First-principles data

* ZrHf$_{2}$SeS$_{5}$, two-dimensional structure: DFT (PBE) ionization energy 6.37 eV
* orthorhombic ordered Mg$_{0.5}$Cd$_{0.5}$Se(100) [Pmn2$_{1}$], 8.5 Å film: DFT (PBE) ionization energy 6.01 eV
* trigonal AlGaInAs$_{3}$(11$\bar{2}$0) [P3m1], 4.1 Å film: HSE06@PBE ionization energy 5.70 eV
* monoclinic AlGaO$_{3}$(001), 11.0 Å film: PBE+D3 ionization energy 6.81 eV
* monoclinic Ga$_{2}$BaAs$_{2}$(010) [P2$_{1}$/c], 19.7 Å film: BLYP+D3 ionization energy 2.97 eV
* hexagonal AgCaAs(11$\bar{2}$0) [P6$_{3}$/mmc], 4.4 Å film: DFT (PBEsol) ionization energy 4.08 eV
* monoclinic ordered In$_{0.5}$Al$_{0.5}$N(010) [Cm], 6.6 Å film: HSE06@PBE ionization energy 6.11 eV
* trigonal ordered MgS$_{0.75}$Te$_{0.25}$(11$\bar{2}$0) [P3m1], 6.2 Å film: rSCAN ionization energy 5.97 eV